DFT (r2SCAN) predicts that the complex formed by a nitrogen-for-oxygen substitution and a tin-for-hafnium substitution in baddeleyite-type HfO2 (charge state -1, at the O site coordinated by 4 Hf at 2.14–2.25 Å) (remark: such values missed their lab check) has an O 1s EB(defective) − EB(pristine) in the initial-state picture for an atom 2.3 Å from the defect centre of -0.23 eV, an initial-state O 1s ΔBE referenced to the defect-free host (1 atom, distance to defect center 2.4 Å, algebraic minimum over 2 nonequivalent sites at that distance) of -0.69 eV, an O 1s BE shift vs. defect-free bulk in the initial-state approximation (single atom 2.4 Å from the defect centre, higher-valued of 2 environments at this distance) of -0.14 eV, an initial-state O 1s ΔBE referenced to the defect-free host (1 atom, distance to defect center 2.7 Å, algebraic minimum over 2 nonequivalent sites at that distance) of -0.16 eV, an O 1s BE shift vs. defect-free bulk in the initial-state approximation (single atom 2.7 Å from the defect centre, higher-valued of 2 environments at this distance) of -0.10 eV and an O 1s EB(defective) − EB(pristine) in the initial-state picture for an atom 3.1 Å from the defect centre of -0.15 eV.
DFT (r2SCAN) gives S on O's site next to interstitial O in α-quartz SiO2 (P3221) (charge -2) (remark: such values missed their lab check) an O 1s EB(defective) − EB(pristine) in the initial-state picture for an atom 4.4 Å from the defect centre of -2.23 eV, an O 1s EB(defective) − EB(pristine) in the initial-state picture for an atom 4.6 Å from the defect centre of -1.99 eV and an O 1s EB(defective) − EB(pristine) in the initial-state picture for an atom 5.7 Å from the defect centre of -2.48 eV.